Simulation summary

According to DD-PBE0 on HSE06 geometries, substitutional carbon on the oxygen site next to substitutional silicon on the zirconium site (C_{O}–Si_{Zr}) in monoclinic ZrO₂ (P2₁/c, #14) (charge -1, spin 1/2, on the O site with 4 Zr at a mean 2.21 Å, about C1 symmetry, nucleus: Zr with 6 O at 2.07 to 2.31 Å and 1 C at 2.57 Å, 2.57 Å from the atom with the most spin) (remark: this charge is never the stable one; the isotropic part lacks core polarization) has an anisotropic component (A∥ − A_iso)/2 of the ⁹¹Zr hyperfine tensor of -2.46 MHz.
According to HSE06 on r2SCAN geometries, a Ga atom (bonded to 4 O; 1.96 Å from the defect) at an O vacancy (charge +2; the missing O was bonded to 2 Ga and 1 Zn; nearest metals Ga at 2.0 Å, Ga at 2.1 Å, Zn at 2.5 Å, Ga at 3.6 Å and Zn at 3.7 Å) in amorphous Ga-Zn-O with Ga:Zn = 5:1 (remark: such values missed their lab check; a learned potential made the glass; the sign means little, as η is near 1) has a ⁷¹Ga C_Q of -25.2 MHz.
At the harmonic transition-state theory on r2SCAN+rVV10//rev-vdW-DF2 level, decomposition of RhCl(CO)₂* to Rh(CO)₂* + Cl* on Al/Rh-terminated RhAl(110) preloaded with 5.9 Cl/nm² (periodic surface cell of 1.01 square nanometres) (remark: the same calculation in rev-vdW-DF2 missed its lab check on clean surfaces' barriers; the saddle has no imaginary mode on a rigid slab; may be too fast, as any rise to the separated fragments isn't counted) shows a log10 γ (reaction probability per gas-phase collision with the surface, no blocking by the layer, 300 °C) of 0.0.
At the rev-vdW-DF2 level, the surface step NH₂* + O* → NH* + OH* on the Al/Cu-terminated (001) surface of η2-CuAl, indexed with b < c < a (remark: this method missed its lab check) shows an activation energy relative to the separately adsorbed reactants of 1.08 eV.
At the rev-vdW-DF2 level, the band of the symmetric W-F stretch of F bonded to W (one mode per cell) at the reacting site after the step O-SiMe3* + WF6 → O-WF5* + SiMe3F (earlier: SiMe3(NMe2) binds at O-H and loses NMe2 as HNMe2) on α-cristobalite SiO₂(101) surface with 4.9 single silanol groups per nm² (slab model with a cell area of 1.6 nm²) (remark: such values missed their lab check in r2SCAN+rVV10; the product may have lower forms; less sure, as it couples to atoms that were held) shows a harmonic vibrational frequency of 701 1/cm.
According to HSE06 on r2SCAN+rVV10 geometries, Ca/Ti co-substituted wurtzite AlN with cation-site fractions of 16.7% Ca and 16.7% Ti ((0001) film under 0% biaxial strain, one quasirandom Al₃₂Ca₈Ti₈N₄₈ supercell, lowest of the unconstrained polarization-reversal paths found, 48 f.u. reversed) (remark: not checked against measurements) has an activation barrier for ferroelectric switching of 48.7 meV per formula unit.
At the ωB97M-V//ωB97X-D3(BJ) level, gaseous Cr(CO)2(NO) (name: dicarbonyl(nitrosyl)chromium) (remark: not checked against measurements; spin-contaminated; a ground state's spin is unsure) shows an adiabatic ionization energy of 6.82 eV.
According to HSE, Mg on Hf's site in a stack of amorphous HfO2 between Ru(0001) electrodes (2.9 Å from the electrode's outer plane at interface 1, at a site bonded to 5 O + 3 Ru, 10.5×10¹³ per cm²) (remark: one site in one model; includes a wider rearrangement of the stack; run without spin; a hybrid's energy for a metal is a doubtful reference; not checked against measurements) has a formation energy at the electrode's Fermi level against hcp Mg and hcp Hf of 2.21 eV.
According to r2SCAN+rVV10 on rescaled rev-vdW-DF2 geometries, subsurface interstitial B under the Co/Si-terminated CoSi2(110) surface (1.2 B atoms/nm², most stable site up to 2.15 Å deep) (remark: the same calculation in rev-vdW-DF2 missed its lab check on pure metals; a host atom moved far off its site) has a reaction energy ΔE for BH₃(g) → absorbed B + 3/2 H₂(g) (ΔE < 0 exothermic) of -0.11 eV and a ΔE vs. B(ads) of 0.20 eV.
At the rev-vdW-DF2 level, the reaction SiH3Cl* → SiH2Cl* + H* on Si-terminated PtSi(011) (axes b < a < c) precovered with 3.8 CH3 per nm² (periodic surface cell of 1.58 square nanometres) (remark: this method missed its lab check on clean surfaces' barriers) shows a forward barrier E_a,fwd, referenced to the adsorbed reactant of 0.23 eV and a transition-state energy relative to the separately adsorbed products of 1.52 eV.
According to r2SCAN+rVV10, the band of the antisymmetric Rh-N stretch of NH bonded to N and two Rh (one mode per cell) at the reacting site after the step N2H4 → NHNH2* + H* (N2H4 dissociates at a bond to H) on bare Rh(111) (1.0 nm² cell) (remark: such values missed their lab check in r2SCAN+rVV10; the product may have lower forms) has a harmonic vibrational frequency of 376 1/cm and an ω_harm (D in place of H) of 334 1/cm.
At the PBEsol on r2SCAN geometries level, an interstitial beryllium atom (Beᵢ) in TiSi₂ (Fddd, #70) (remark: not checked against measurements) shows a dissolution energy of Be, referenced to bulk Be of 0.99 eV.
At the HSE06 ΔSCF on r2SCAN geometries level, substitutional carbon on the boron site next to a boron vacancy (C_{B}–V_{B}) in h-BN (P6₃/mmc, #194) (at the measured lattice, charge -2, atom: B with 4 N at 1.54 to 1.62 Å, 1.6 Å from the defect) (remark: such values missed their lab check, which had only other elements) shows a change in boron 1s binding energy from its perfect-crystal value of -1.85 eV.
According to rev-vdW-DF2, Hf(N(CH₃)₂)2(C5H5)* → Hf(N(CH₃)₂)(C5H5)* + N(CH₃)₂* on HfN(100) (Hf/N termination) (remark: this method puts whole depositions too far uphill) has a reaction energy E_rxn, non-interacting separate adsorbates of 0.09 eV.
According to r2SCAN on r2SCAN+rVV10 geometries, a Cl atom (bonded to 3 Au of the surface) of the adsorbed product of the step MoO2Cl2 → MoO2Cl* + Cl* on bare Au(111) surface (0.86 nm⁻² coverage) (remark: the real surface's full reconstruction is left out; the product may have lower forms) has a Cl Bader charge (ground state) of -0.41 e, a Bader atomic charge q(Cl) in the core-hole final state, hole charge counted of 0.03 e and a number of electrons gained by the adsorbate on core-hole formation from Bader analysis, which overestimates the charge transfer of 0.61.
At the HISS level, a silicon vacancy near the interface of HfO₂/SiO₂ on Si₀.₇₅Ge₀.₂₅(001) coherently strained to Si (3.1 Å into Si₀.₇₅Ge₀.₂₅ from interface 1 (top (001) face of Si₀.₇₅Ge₀.₂₅, in contact with SiO₂)) (remark: one site in one model; a metastable level in HSE06; the defect moves or rebonds away from this site; a nearby site is lower; a lower state of another sort isn't counted; the same calculation in HSE06 missed its lab check) shows an ε(-1/-2) − E_VBM, Si₀.₇₅Ge₀.₂₅ of 0.78 eV.